Simulation summary

BaCeMn2O6 in P4/mmm | r2SCAN | magnetic moment 0.80 μ_B/atom
SrSiV2O8 in #164 | PBEsol (remark: doubtful: the cell's symmetry or starting geometry may have kept it from a lower structure) | conduction-band effective mass 3.44 m0
IrAsO4 in #15 | PBEsol | near-Fermi-level density of states (DOS, window half-width ≈ 0.4 eV) 0.414 states/eV per atom
Sn3Au3AgIn2 in #156 | r2SCAN | volumetric mass density 10.04 g/cm³ | mean NN distance 2.806 angstrom | a-axis length 4.667 angstrom | unit-cell edge length c 11.26 angstrom | average distance from the Ag site to its 10 nearest neighbors 3.066 angstrom
C6H10N2O4 in #72 | HSE06+D3(BJ) | calculated bandgap energy 2.41 eV
Nb2Mg3O8 in #12 | SCAN0 | calculated bandgap energy 7.16 eV
Ni5Nb2Ta2 in #71, on the lattice of Ta2Nb2Ir5 | SCAN+rVV10 | near-Fermi-level density of states (DOS, window half-width ≈ 0.2 eV) 1.082 states/eV per atom
C10H10AuN2Te8 in #2 | r2SCAN+D3(BJ) | ΔEf 0.21 eV atom⁻¹
C14H24Ge2 in #12 | rVV10 (remark: doubtful: two programs disagree under rVV10) | conduction-band effective mass 2.09 m0
Bi2Sr3Se4Te2 in #166 | HSE06+D3(BJ) | C13 31.99 GPa | C33 64.63 GPa | C44 39.64 GPa | VRH Poisson's ratio 0.241
Co7Ni in Fm-3m | EAM (force field) | V/N 11.1 Å³/atom
PdNiFe2Te8 in #12 | MACE-MPA-0 (machine-learned potential) (remark: without LO-TO splitting) | top zone-centre optical mode 196 cm-1
Pb5Sn3 in P4/mmm | PBEsol (remark: doubtful) | near-Fermi-level density of states (DOS, window half-width ≈ 0.2 eV) 0.400 states/eV per atom
rhombohedral erbium oxyfluoride | PBEsol | highest spin moment of any atom 2.868 μ_B
Cd6MgTe7 in #160, on the lattice of MgZn6Te7 | B1WC | calculated bandgap energy 2.23 eV
BiIn2Ni3 in #191, +0.75% biaxial strain in the (0001) plane | r2SCAN | V/N 17.9 Å³/atom
Mg2PbZnS4 in P3m1 | SCAN+rVV10 | ΔEf -1.14 eV atom⁻¹
SnHg2Pb2Se5 in #160 | PBEsol | ΔEf -0.33 eV atom⁻¹
BeMg2SeTe2 in Imm2 | r2SCAN | calculated smallest direct gap 2.188 eV
Al3Mo2 in #139, -1.2% biaxial strain in the (001) plane | r2SCAN | V/N 15.1 Å³/atom
CrNaCs2I6 in #164 | PET-OMat-S (machine-learned potential) | ΔEf -1.18 eV atom⁻¹
BeSe in P63/mmc, at 2 GPa | GFN1-xTB (tight binding) | V/N 14.8 Å³/atom
V3PbC in Cmcm, at 8 GPa | LAK | calculated bandgap energy 0.00 eV
CoCe2Ge in #11, on the lattice of Ce2IrGe | PBEsol | mean NN distance 2.729 angstrom | average distance from the Co site to its 9 nearest neighbors 2.904 angstrom